CH<sub>3</sub>(ads) on C<sub>6</sub>H<sub>6</sub>-precovered Mo(110) with a C<sub>6</sub>H<sub>6</sub> areal density of 1.7 × 10^14 cm⁻², 1.75 nm² surface supercell / rev-vdW-DF2 / shortest bond from adsorbate C to surface Mo: 2.29 Å / longest C-H bond length within the adsorbate: 1.13 Å
H_i in the interfacial region of GeO<sub>2</sub> on Ge(110), 0.9 Å inside a-GeO<sub>2</sub> from interface 2, O coordination number 1 (q = +1) and 1 (q = -1) / HISS (remark: one site in one model; includes a wider rearrangement of the stack; the H stays a proton, with its electrons on the stack's own atoms; the same calculation in HSE06 missed its lab check) / effective correlation energy U (charge 0): -0.36 eV
(0001) face of beta-Si<sub>3</sub>N<sub>4</sub> carrying 6.0 OH and 6.0 NH groups per square nanometer, etch step (*N)2(*NH)SiF + HF(g) → (*N)2SiF2···*NH2 (HF adding across the Si-N back bond (to *NH), with a neighbouring group of the surface as the proton's relay), 1.50 nm² supercell / RPBE//r²SCAN+rVV10 (remark: not checked against measurements; the surface is metastable, as it has a lower form) / adsorption energy before reaction (negative if bound): -0.30 eV
ZrSiO4 (space group I41/amd), Al on Si's site, charge +1, spin 1, about C2 symmetry, nucleus: Si with 4 O at 1.62 to 1.63 Å, 3.28 Å from the atom with the most spin, mean of 2 alike / r²SCAN on HSE06 geometries (remark: a lower, rearranged state exists) / net spin on the atom (in its Voronoi cell): -0.002 electrons
GaN (space group P6<sub>3</sub>mc), recoil event initiated on the nitrogen sublattice, wurtzite-type, 192-atom supercell at 0 K, one trajectory, recoil atom 4-fold coordinated by Ga, launched with 42.8 eV along [-0.79 -0.21 1 -0.34], 40° from head-on with a bonding partner, Ga atom 1.5 Å along the launch line and 1.2 Å off it / DFT-r2SCAN (remark: not checked against measurements) / potential energy over the perfect crystal's (at the trajectory's highest frame): 32.46 eV
a free-standing (-101) film of 8 cation layers cut from monoclinic (P21/c) Hf0.5Zr0.5O2, Hf and Zr in alternate planes, with 1 NH3 taken up on each face per 35 Å² cell / r²SCAN+rVV10 (remark: not checked against measurements) / energy change from the bare film (per NH3 taken up, negative if favorable): -1.334 eV
the reaction IrO(hfac)* → Ir(hfac)* + O* on Ir(100), hfac: hexafluoroacetylacetonate / RPBE//rev-vdW-DF2 (remark: the barrier may be far too high, as the path may not begin at the reactant's lowest pose) / activation barrier from the adsorbed reactant: 0.84 eV
HfO2 (space group Pca21), Si on Hf's site next to Si on Hf's site, charge -1, spin 1/2, about C1 symmetry, nucleus: Si with 6 O at 1.79 to 1.87 Å, part of the defect, 3.12 Å from the atom with the most spin / PBEsol on HSE06 geometries (remark: this charge is never the stable one; the electron may be partly the host's own; the isotropic part lacks core polarization) / isotropic ²⁹Si hyperfine coupling a: -49.1 MHz / axial ²⁹Si hyperfine coupling b (A∥ = a + 2b): -1.93 MHz
amorphous ternary oxide containing gallium and zinc in a mole ratio of 5 to 1, O atom (neighbours Ga at 1.87 Å (which has 4 O), Ga at 1.95 Å (5 O), Ga at 2.02 Å (5 O)), melt-quench model no. 8, without defects, 1 eV smearing, energy calibration from the experimental ZnO peak position / LAK with a full core hole on r²SCAN geometries (remark: such values missed their lab check; a learned potential made the glass) / onset of the O K-edge absorption (where the cross-section reaches 0.25 Mb): 532.60 eV / centroid of the O K-edge absorption (over 528 to 548 eV): 538.82 eV / peak energy of the O K-edge absorption (1st of 4 peaks): 534.0 eV / peak energy of the O K-edge absorption (2nd of 4 peaks): 537.6 eV / peak energy of the O K-edge absorption (3rd of 4 peaks): 541.8 eV / peak energy of the O K-edge absorption (4th of 4 peaks): 546.5 eV
clean Ge(001)-(2×1) surface, band of the wag of SiH2 bonded to C and Ge (mixed with the rock of CH3 bonded to Si; Si-C stretch of CH3 bonded to Si; one mode per cell) at the reacting site after the step SiH3CH3(g) → SiH2CH3* + H* (at the two atoms of one dimer (bare Ge and bare Ge)), 2.6 nm² supercell / DFT-PBEsol (remark: not checked against measurements; the product may have lower forms; rough, from few k-points) / infrared intensity (per cell, summed over both in-plane directions): 36 km/mol
clean (100) facet of ZrN, ordered monolayer of the phosphonic acid C8H19O3P (R-PO(OH)2 → RPO3H* + ½ H2, R = octyl) / r²SCAN+rVV10 on rev-vdW-DF2 geometries (remark: this kind of calculation missed its lab check) / packing density with the lowest energy per molecule (out of 3.18, 3.82 and 4.77): 4.77 molecules/nm²
tetragonal P42/nmc Hf<sub>0.75</sub>Zr<sub>0.25</sub>O<sub>2</sub> with Ti substituting 3.12% of the cations, σ = 0, single SQS configuration, Hf<sub>23</sub>Zr<sub>8</sub>TiO<sub>64</sub> / r²SCAN+rVV10 (remark: this method missed its lab check) / energy relative to the polar Pca21 phase: 59.0 meV per formula unit